Crystal, Case, Method, Remark, "Segregation energy at the most stable site, relative to a substitutional site in bulk Mo (negative = favorable segregation) [eV]"
copper at the Σ9 (114)[1-10] symmetric tilt grain boundary in bcc molybdenum, 1 solute atom per 0.84 nm², PBEsol, the same calculation in r2SCAN missed its lab check, -1.01